DFT results

Formula & System & Functional & Remark & ΔE$_{rxn}$ for the ligand-uptake step [eV] \\
\hline
(110) CuCl & reaction Cu* + Cl* + H(Me2amd)(g) → Cu(Me2amd)* + HCl(g) (Me2amd = N,N'-dimethylacetamidinate) at a top Cu atom (originally bonded to 3 Cl), periodic surface cell, 1.60 nm² in area & RPBE//r2SCAN+rVV10 & not checked against measurements; the whole slab distorted, so it may not be the real surface & 0.87 \\
(110) NiF$_2$ & reaction Ni(PMe3)* + PMe3(g) → Ni(PMe3)2* at a top Ni atom (originally bonded to 5 F), periodic surface cell, 1.20 nm² in area & ωB97M-V//r2SCAN+rVV10 & not checked against measurements & 0.51 \\
($\bar{1}$11) HfF$_4$ & reaction HfCl3* + F* + HCl(g) → HfCl4* + HF(g) at a top Hf atom (originally bonded to 6 F), periodic surface cell, 1.78 nm² in area & r2SCAN+rVV10 & not checked against measurements; a state may be metastable & 0.86 \\
GaF$_3$(01$\bar{1}$2) surface at its five-coordinated site & reaction Ga* + F* + SiBr4(g) → GaBr* + SiFBr3(g) at a top Ga atom (originally bonded to 5 F), periodic surface cell, 2.01 nm² in area & ωB97M-V//r2SCAN+rVV10 & not checked against measurements; a state may be metastable & -0.79 \\
β-ZrF$_4$(100) with one additional formula unit of ZrF$_4$ & reaction Zr* + THF(g) → Zr(THF)* at the added Zr atom (originally bonded to 6 F), periodic surface cell, 1.54 nm² in area & rev-vdW-DF2//r2SCAN+rVV10 & not checked against measurements & -1.35 \\
ScF3(100) at its sixfold site & reaction Sc(NMe2)* + F* + Ga(NMe2)3(g) → Sc(NMe2)2* + GaF(NMe2)2(g) at a top Sc atom (originally bonded to 6 F), 1.62 nm² cell & rev-vdW-DF2//r2SCAN+rVV10 & not checked against measurements; a state may be metastable & 0.68 \\
(110) CuBr & reaction Cu* + pyridine(g) → Cu(py)* (py = pyridine) at a top Cu atom (originally bonded to 3 Br), periodic surface cell, 1.78 nm² in area & r2SCAN+rVV10 & not checked against measurements; the whole slab distorted, so it may not be the real surface & -1.14 \\
(111) face of β-PbF$_2$ & reaction PbBr* + F* + HBr(g) → PbBr2* + HF(g) at a top Pb atom (originally bonded to 7 F), periodic surface cell, 1.35 nm² in area & ωB97M-V//r2SCAN+rVV10 & not checked against measurements; may include a rearrangement of the surface & -0.66 \\
(001) SnF$_4$ & reaction Sn* + F* + C2H6(g) → Sn(C2H5)* + HF(g) at a top Sn atom (originally bonded to 6 F), periodic surface cell, 1.65 nm² in area & r2SCAN+rVV10 & not checked against measurements & 0.02 \\
α-AlF$_3$(01$\bar{1}$2) plus one AlF$_3$ unit & reaction Al* + en(g) → Al(en)* (en = ethylenediamine) at the added Al atom (originally bonded to 5 F), periodic surface cell, 1.92 nm² in area & r2SCAN+rVV10 & not checked against measurements & -3.01 \\
(110) MgF$_2$ & reaction Mg* + F* + H2O(g) → Mg(OH)* + HF(g) at a top Mg atom (originally bonded to 5 F), periodic surface cell, 1.58 nm² in area & HSE06-D3(BJ)//r2SCAN+rVV10 & not checked against measurements & 0.53 \\
bare rutile GeO2(110) & reaction Ge(HCOO)2* + HCOOH(g) → Ge(HCOO)3* + H* (on O) at a top Ge atom (originally bonded to 5 O), 1.43 nm² cell & HSE06-D3(BJ)//r2SCAN+rVV10 & not checked against measurements; a state may be metastable; sensitive to the slab's thickness & -0.91 \\
fluorinated ($\bar{1}$11)-oriented slab of monoclinic ZrO$_2$ with 18.0 × 10¹⁴ fluorine atoms per cm² & reaction ZrI2* + F* + HI(g) → ZrI3* + HF(g) at a top Zr atom (originally bonded to 6 F; already out on the surface, 6.4 Å from its lattice site), reconstructed surface, 1.33 nm² cell & ωB97M-V//r2SCAN+rVV10 & not checked against measurements; a state may be metastable; the surface has many rebuilt forms, and lower ones may exist; the surface is metastable, as it has a lower form & 0.40 \\
pristine β-Ga$_2$O$_3$(010) & reaction GaCl3* + THF(g) → GaCl3(THF)* at a top Ga atom (originally bonded to 3 O), periodic surface cell, 1.37 nm² in area & HSE06-D3(BJ)//r2SCAN+rVV10 & not checked against measurements; a state may be metastable; the surface is metastable, as it has a lower form & -0.47 \\
(0001) LaF$_3$ & reaction La* + F* + Htfac(g) → La(tfac)* + HF(g) (tfac = trifluoroacetylacetonate) at a top La atom (originally bonded to 9 F), periodic surface cell, 1.33 nm² in area & RPBE//r2SCAN+rVV10 & not checked against measurements & 0.72 \\
bare bixbyite Y2O3(111) & reaction YCl3* + PMe3(g) → YCl3(PMe3)* at a top Y atom (originally bonded to 5 O), 1.94 nm² cell & ωB97M-V//r2SCAN+rVV10 & not checked against measurements; a state may be metastable & -0.44 \\